Formula & Symmetry & Functional & Average spin moment per Eu atom including induced moments [μB] \\
\hline
monoclinic EuAsO$_{2}$Br & P2$_{1}$/m & r2SCAN+U & 6.99 \\